PBEsol+DMFT gives PtPdFe2Te8 (C2/m) (+2% biaxial strain in the (001) plane) a largest persistent d-electron local moment in the paramagnet of 0.906 μB, a max. d-shell μ_inst of 1.827 μB and a ratio of the quasiparticle effective mass to the band mass of 1.713.